crystal, space group, system, method, remark, result
monoclinic hafnium(IV) oxide, -, "hafnium vacancy, N↑ − N↓ equivalent to 1 μB at q = +1 and 0 μB at q = 0", r²SCAN, "the same atoms are lower as another defect; the host also self-traps holes; from an extrapolated curve; such barriers missed their lab check, and real ones can be far lower", "classical h⁺ capture barrier (CCD curve crossing, q_initial = 0) 0.15 eV; Marcus barrier for valence-band hole capture by the 0 charge state 0.19 eV"
β-Si3N4, P63/m, "N on Si's site, net spin 1 μB at charge 0 and 0 μB at charge -1, in a metastable form at charge 0", DD-r2SCAN, "from an extrapolated curve; such barriers missed their lab check, and real ones can be far lower", "classical h⁺ capture barrier (CCD curve crossing, q_initial = -1) 0.65 eV"